DFT results

* Fm-3m Al(111)/I4/mmm CaO2(001): r2SCAN+rVV10 (remark: this method failed a lab check: work of separation) work of separation 8.25 J/m²
* LaScO3/CaZr0.75Ti0.25O3 heterojunction, (001) orientation, at the in-plane lattice constant of LaScO3: a dielectric-dependent hybrid+SOC hole barrier from the first layer into the second 0.280 eV, calculated first layer's gap 6.17 eV, calculated second layer's gap 4.84 eV
* P6_3/mmc Ti2AlN(0001)/P6_3/mcm Ti5Si3(10-10): r2SCAN+rVV10 work of separation 4.60 J/m², shortest distance across 2.52 Å, contact potential 0.204 eV
* Fd-3m LiGa(111)/Fm-3m Na2Te(111) interface: r2SCAN+rVV10 with HSE06 band edges (remark: this method failed a lab check: a barrier's change between two metals on one substrate) electron barrier 0.790 eV, hole barrier 1.93 eV
* Pnma Co2Si(100)/C2/m As2Te3(201): r2SCAN+rVV10 shortest distance across 2.23 Å, interface dipole -0.599 eV
* GaAs/CdS heterojunction, (110) orientation, at the in-plane lattice constant of In0.1875Ga0.8125As: HSE06+SOC (remark: this method failed a lab check: barrier for electrons) electron barrier from the first layer into the second -0.347 eV
* monolayer PdSe2 stacked on monolayer ZrNI: r2SCAN+rVV10 binding energy 14.5 meV/Å², spacing 3.50 Å, interface dipole 0.122 eV
* Fd-3m Mg2GeO4(110) on Pm-3m BaSnO3(110): r2SCAN+rVV10 with HSE06 band edges valence offset (film less substrate) -0.139 eV, conduction offset (film less substrate) 2.53 eV
* P6_3/mmc ScAl3C3(0001)/P3_121 Te(10-10) heterojunction: r2SCAN+rVV10 with HSE06 band edges valence offset (film less substrate) -0.0307 eV, conduction offset (film less substrate) 0.287 eV
* Sb(0001) on TaN-ended TaN(0001) (ε-TaN structure): r2SCAN+rVV10 work of separation 0.670 J/m², work of adhesion (at most twice the metal's surface energy) 0.601 J/m², contact angle 0 degrees, spacing 2.77 Å
* I4/mcm KN3(100)/Fd-3m Ge(111): r2SCAN+rVV10 work of separation 0.507 J/m², shortest distance across 2.17 Å, interface dipole -2.15 eV
* P4/mmm TiAl(101) on P63/mmc BN(0001): r2SCAN+rVV10 with HSE06 band edges (remark: this method failed a lab check: a barrier's change between two metals on one substrate) electron barrier 2.90 eV, hole barrier 2.62 eV
* Pm-3m SrTiO3(100)/Fm-3m BaO(100) heterojunction: r2SCAN+rVV10 with HSE06 band edges valence offset (film less substrate) -0.156 eV, conduction offset (film less substrate) -0.0468 eV
* amorphous SiO2/HfO2 with an oxide layer of 50% Dy and 50% P: r2SCAN (remark: a learned potential made the glass) added thickness 3.20 Å, energy per cation from its crystalline oxide -0.673 eV
* Pbcn MgNb2O6(100)/Fd-3m Si(110): r2SCAN+rVV10 work of separation 0.907 J/m², shortest distance across 1.73 Å, interface dipole -2.52 eV
* Fm-3m Ag(111)/Pna2_1 CdP2(110) interface: r2SCAN+rVV10 with HSE06 band edges (remark: this method failed a lab check: a barrier's change between two metals on one substrate) electron barrier 1.08 eV, hole barrier 1.04 eV [lab value: Ag on CdP2: Schottky barrier for electrons = 1.03 eV (single crystal, 2e+16 carriers per cm³, n-type, metal deposited in vacuum, cleaved surface)]